Calculated properties

HfZr$_6$Zn [Pm-3] | r2SCAN meta-GGA | Hf-5d N(E$_F$) per eV per Hf atom: 1.33 | Zr-4d N(E$_F$) per eV per Zr atom: 1.33 | Zn-3d N(E$_F$) per eV per Zn atom: 0.014